Computed values

Calculations on CoTe5 (P2/m) (pressurized to 2 GPa) with HSE06 yield a calculated energy gap of 0.00 eV.

With LDA+SOC, we obtain for ScCuIn (F-43m) (fixed ScZnIn cell) a DOS within ~0.2 eV of E_F of 1.213 states/eV per atom and an average v_F of 2.591 10⁵ m/s.

Calculations on TaAl2 (P6222) (pressurized to 10 GPa) with SevenNet-0 (machine-learned potential) yield a lowest optical phonon frequency at Γ (imaginary shown as negative) of 34.11 cm-1.

Calculations on NaInS2 (P3m1) with PBEsol yield a harmonic mean of the directional hole effective masses of 0.698 m_e.

With r2SCAN, we obtain for Ga2InAsSb2 (Imm2) (uniaxially strained by +4.5% along [001], zero transverse strain) a lowest optical phonon frequency at Γ (imaginary shown as negative) of 49.24 cm-1.

Calculations on AgIn2Sn (Cm) with HISS (remark: doubtful) yield a DOS within ~0.2 eV of E_F of 0.410 states/eV per atom.

Calculations on YScHf (I4mm) with MS-PBEl yield a formation energy of 0.12 eV/atom.

Calculations on Sc2RuZn2 (I4/mmm) with r2SCAN+SOC yield a DOS within ~0.2 eV of E_F of 0.279 states/eV per atom.